DFT results

α-cristobalite SiO$_{2}$(101) surface with 4.9 single silanol groups per nm², band of the Hf-O stretch of OH bonded to Hf (one mode per cell) at the reacting site after the step O-HfCl3* + H2O → O-HfCl2(OH)* + HCl (earlier: HfCl4 binds at O-H and loses Cl as HCl), slab model with a cell area of 1.6 nm² by rev-vdW-DF2 (remark: the product may have lower forms) → mean length of the stretching bonds 2.004 Å
H-saturated Si(100)-2×1 (two H per dimer, one on each Si), band of the symmetric C-H stretch of CH3 bonded to Si (3 modes per cell) at the reacting site after the step Si-H* + SiMe3Cl → Si-SiMe3* + HCl, slab model with a cell area of 1.2 nm² by DFT (PBEsol) (remark: the product may have lower forms) → mean length of the stretching bonds 1.104 Å